First-principles data

r2SCAN gives H at the Σ7 (0001) twist boundary in hexagonal close-packed Ru (Γ = 1/1.33 atoms/nm²) (remark: this method missed its lab check) a segregation energy from interstitial solution in bulk ruthenium to the energetically most favourable site (negative if bound) of -0.21 eV.